At the BLYP level, BiSrAsO$_{6}$ (#149) (-2.4% (0001) biaxial strain) shows an average volume per atom of 15.0 Å^3/atom.
According to DFT (PBEsol), 8H-ZnS (#186) (under biaxial strain of +1.6% in the (11-20) plane, other dimensions fixed) has a static dielectric constant of 9.4. In the lab, unstrained ZnS (sphalerite, F-43m) shows a static permittivity of 8.3 (mineral).